Task: estimate the RPBE against the same mixture result for NbNTe [P4/nmm] (compare: mixture).
Answer: RPBE energy relative to the mixture of competing phases 174 meV/atom

Q: What does RPBE against the same mixture give for Dy3TiBi5 intermetallic [P6_3/mcm, hexagonal] (compare: mixture)?
A: The RPBE energy relative to the mixture of competing phases is 41 meV/atom.

Task: estimate the RPBE against the same mixture result for NaLi5C3O9 [P1, triclinic] (compare: mixture).
Answer: RPBE energy relative to the mixture of competing phases 25 meV/atom

Q: What does RPBE against the same mixture give for mercury titanium iodide (Hg2TiI6) [P-1, triclinic] (compare: mixture)?
A: The RPBE energy relative to the mixture of competing phases is 47 meV/atom.